First-principles data

PtDySb (space group F4̄3m) | r2SCAN shifted to the HSE06 gap (remark: 4f levels left out) | long-wavelength refractive index: 4.00 | ion-clamped dielectric constant: 16.0 | n at 589 nm: 4.83 | energy at which direct absorption first reaches 1 per micrometre: 0.84 eV | calculated excess of the optical onset over the energy gap: 0.06 eV | energy at which direct absorption first reaches 10 per micrometre: 1.58 eV
RbK2IF8 (space group I-4m2) | r2SCAN shifted to the HSE06 gap with spin–orbit coupling | energy at which direct absorption first reaches 1 per micrometre: 5.07 eV | calculated excess of the optical onset over the energy gap: 0.11 eV | energy at which direct absorption first reaches 10 per micrometre: 5.07 eV | α_dir(589 nm): 0.00 per μm | photovoltaic efficiency limit of a 0.5 μm film from direct optical transitions: 0.0 %
Sc4SbTeSe2 (space group P2/m) | r2SCAN | Te 5s orbital occupancy per atom: 1.7 | DOS-weighted average of E − E_F over occupied Te 5s states: -12.65 eV | Te 5p orbital occupancy per atom: 4.7 | DOS-weighted average of E − E_F over occupied Te 5p states: -4.21 eV | Se 4p orbital occupancy per atom: 4.7 | DOS-weighted average of E − E_F over occupied Se 4p states: -5.27 eV
LiSrPdP2 (space group I-4m2) | r2SCAN | interband part of Im ε(ω) at a photon energy of 0.5 eV: 6.1 | interband part of Im ε(ω) at a photon energy of 0.75 eV: 7.6 | interband part of Im ε(ω) at a photon energy of 1 eV: 5.6 | interband part of Im ε(ω) at a photon energy of 1.25 eV: 4.7 | interband part of Im ε(ω) at a photon energy of 1.5 eV: 5.2 | interband part of Im ε(ω) at a photon energy of 2 eV: 8.4
Mo2CoRh5 (space group Amm2) | r2SCAN | magnetic moment: 0.00 μB per atom
Ga₃AuBa (space group Cmcm) | r2SCAN | Fermi-level density of states g(E_F) in the presence of SOC: 0.35 per eV per atom
MgP4O11 (space group Cmce) | r2SCAN shifted to the HSE06 gap | long-wavelength refractive index: 1.53 | ion-clamped dielectric constant: 2.34 | n at 589 nm: 1.54 | static electronic birefringence: 0.022 | birefringence at a wavelength of 589 nm: 0.023 | reciprocal dispersive power: 84
Rh₃MgSr₄O₁₂ (space group Im3̄m) | r2SCAN | zz component of the Sr electric-field-gradient tensor in its principal axis system: -1.40 ×10²¹ V/m² | asymmetry parameter η of the Sr EFG tensor: 0.00 | absolute value of the nuclear quadrupole coupling constant of strontium: 10.3 MHz | highest Sr NQR frequency: 1.72 MHz | zz component of the Mg electric-field-gradient tensor in its principal axis system: 0.00 ×10²¹ V/m² | zz component of the Rh electric-field-gradient tensor in its principal axis system: -2.18 ×10²¹ V/m²